Computed values

| compound | system | functional | remark | result |
|---|---|---|---|---|
| Al(CH<sub>3</sub>)<sub>3</sub> on Br-precovered Mo(110) (5.3 Br/nm²) | 1.12 nm² surface supercell | rev-vdW-DF2 | this method missed its lab check on clean surfaces; the layer rearranges into a higher form than its reference, and a lower one may exist; an adsorbed state may be short-lived | chemisorption or physisorption energy (negative if bound) -1.04 eV; coverage-induced change in adsorption energy from the clean surface (positive if weaker) 0.82 eV |
| surface-bound HCN on aluminum-terminated RuAl(100) | - | RPBE//rev-vdW-DF2 | the same calculation in rev-vdW-DF2 missed its lab check | chemisorption or physisorption energy (negative if bound) -0.80 eV; reaction energy to form it from the gases CH<sub>4</sub>, NH<sub>3</sub> and H<sub>2</sub> 2.40 eV |
| AlMe2Cl adsorbed on Si(111), with one OH on each top Si atom | molecular adsorbate, areal density 0.87 nm⁻² | rev-vdW-DF2//r2SCAN+rVV10 | not checked against measurements; an idealized termination; counts from the monomer, though the vapour can be largely dimers | E<sub>slab</sub>+ads − E<sub>slab</sub> − E<sub>ads</sub>,free -1.45 eV |
| Al/Rh-terminated RhAl(110) with adsorbed C<sub>2</sub>H<sub>6</sub> | - | r2SCAN+rVV10//rev-vdW-DF2 | the same calculation in rev-vdW-DF2 missed its lab check | chemisorption or physisorption energy (negative if bound) -0.31 eV; E<sub>f</sub> (vs. CH<sub>4</sub>(g), H<sub>2</sub>(g)) 0.50 eV |
| Al(Me-amd)(CH3)2 adsorbed on Ru(0001) | Me-amd: N,N'-dimethylacetamidinate | RPBE//rev-vdW-DF2 | the same calculation in rev-vdW-DF2 missed its lab check; a bond is so stretched that an adsorbate may be little more than its pieces; some starts fell apart, so it may be short-lived | chemisorption or physisorption energy (negative if bound) -0.01 eV; formation energy relative to Al(s), CH<sub>4</sub>(g), NH<sub>3</sub>(g) and H<sub>2</sub>(g) 5.63 eV |
| AlCl3 adsorbed on amorphous SiO2 with 4.1 Si-CH3 per nm² | coverage 0.69 per nm², intact | RPA@PBEsol//r2SCAN+rVV10 | not checked against measurements; one small patch, and a learned potential made the glass; counts from the monomer, though the vapour can be largely dimers | E<sub>slab</sub>+ads − E<sub>slab</sub> − E<sub>ads</sub>,free -1.14 eV |
| SiH2(NEt2)2 adsorbed on bare C54-TiSi2(001) | molecular adsorbate, areal density 0.64 nm⁻² | r2SCAN+rVV10 | not checked against measurements; partly dissociated, with a bond stretched by over 18%; the thin slab distorts; the surface is metastable, as it has a lower form | E<sub>slab</sub>+ads − E<sub>slab</sub> − E<sub>ads</sub>,free -1.73 eV |
| EtNH2 adsorbed on hydroxylated α-Al2O3(0001), with 15.3 bridging OH per nm² | coverage 0.73 per nm², intact | HSE06-D3//r2SCAN+rVV10 | not checked against measurements | E<sub>slab</sub>+ads − E<sub>slab</sub> − E<sub>ads</sub>,free -0.64 eV |
| Hf(OtBu)4 adsorbed on bare Cu2O(111) | molecular adsorbate, areal density 0.81 nm⁻² | r2SCAN+rVV10 | not checked against measurements | E<sub>slab</sub>+ads − E<sub>slab</sub> − E<sub>ads</sub>,free -3.54 eV |
| H<sub>2</sub>O adsorbed on a bare NiSi(010) slab, Pnma convention with the shortest lattice constant along b | molecular adsorbate, areal density 0.89 nm⁻² | rev-vdW-DF2 | not checked against measurements; the thin slab distorts; the surface is metastable, as it has a lower form | E<sub>slab</sub>+ads − E<sub>slab</sub> − E<sub>ads</sub>,free -0.61 eV |
| SiF<sub>3</sub>N(CH<sub>3</sub>)<sub>2</sub> on Si-terminated hexagonal MoSi<sub>2</sub>(10-11) | - | r2SCAN+rVV10//rev-vdW-DF2 | the same calculation in rev-vdW-DF2 missed its lab check | chemisorption or physisorption energy (negative if bound) -0.55 eV; formation energy relative to CH<sub>4</sub>(g), NH<sub>3</sub>(g), SiH<sub>4</sub>(g), HF(g) and H<sub>2</sub>(g) -3.20 eV |
| CF2 adsorbed on bare bixbyite Y2O3(111) | coverage 0.52 per nm², intact | HSE06-D3//r2SCAN+rVV10 | not checked against measurements; at best metastable, as a reacted form is lower in r2SCAN+rVV10 | E<sub>slab</sub>+ads − E<sub>slab</sub> − E<sub>ads</sub>,free -2.29 eV |
| C<sub>2</sub>H<sub>6</sub> on 2×1-reconstructed Si<sub>0.5</sub>Ge<sub>0.5</sub>(100) with both atoms of each dimer capped by one H | molecular adsorbate, areal density 0.82 nm⁻² | ωB97M-V//r2SCAN+rVV10 | not checked against measurements; one random arrangement of the alloy | E<sub>slab</sub>+ads − E<sub>slab</sub> − E<sub>ads</sub>,free -0.25 eV |
| adsorbed Co(CO)<sub>3</sub>(NO) on the hydroxylated (-111) surface of monoclinic HfO<sub>2</sub>, with 2.3 terminal and 2.3 bridging OH groups per nm² | molecular adsorbate, areal density 0.76 nm⁻² | RPBE-D3//r2SCAN+rVV10 | not checked against measurements; a bond of the surface opens | E<sub>slab</sub>+ads − E<sub>slab</sub> − E<sub>ads</sub>,free -0.17 eV |
| NH3 adsorbed on GaN(0001), with H on three in four of the top Ga atoms | molecular adsorbate, areal density 0.95 nm⁻² | HSE06-D3//r2SCAN+rVV10 | not checked against measurements; the slab has an unscreened polarization field | E<sub>slab</sub>+ads − E<sub>slab</sub> − E<sub>ads</sub>,free -2.01 eV |
| F* on Si-terminated Mo<sub>3</sub>Si(110) (* = surface-bound atom) | - | optB88-vdW//rev-vdW-DF2 | the same calculation in rev-vdW-DF2 missed its lab check | chemisorption or physisorption energy (negative if bound) -5.08 eV; E<sub>f</sub> (vs. HF(g), H<sub>2</sub>(g)) -1.29 eV |